| compound | symmetry | system | method | result |
|---|---|---|---|---|
| Sc4IrIn3 | P4/mmm | (104) surface | r2SCAN+rVV10 | WF 3.99 eV |
| hcp osmium | - | (0001) slab | r²SCAN | surface energy γ 3.22 J m⁻² |
| Hf3CuSi3 | C2/m | (113) surface | r²SCAN | surface energy γ 1.84 J m⁻² |
| zirconium tin oxide (ZrSnO$_{4}$) | Cmmm, orthorhombic | - | G0W0@r2SCAN (with r2SCAN's spin-orbit coupling added) | calculated smallest direct gap from G0W0 with spin-orbit coupling 4.37 eV; calculated G0W0+SOC direct–fundamental gap difference 0.00 eV |
| lanthanum manganese silicide (LaMn$_{2}$Si$_{2}$) | I4/mmm, tetragonal | - | r²SCAN | ρ 5.47 g/cm3; formation energy ΔE$_{cp}$ relative to the most competing phases -81 meV/atom; cohesive energy (E$_{coh}$) 4.58 eV atom⁻¹; density of states at the Fermi level 0.58 per eV per atom |
| Sc$_{2}$GeTe$_{4}$ | R$\bar{3}$m, rhombohedral | (0001) slab | r2SCAN+rVV10 | surface energy γ 0.15 J m⁻² |
| AgGe$_{4}$Te$_{5}$ | I4/mmm, tetragonal | - | r2SCAN+rVV10 | cell volume per atom 25.6 Å3/atom |
| indium monosulfide (InS) | P6$_{3}$/mmc, hexagonal | - | a model fitted to full electron-phonon transport (PBEsol, on bands fitted to HSE06's) | optimal orientation-averaged p-type S²σ from a model fitted to full e-ph matrix elements 6.5 μW/(cm K²) |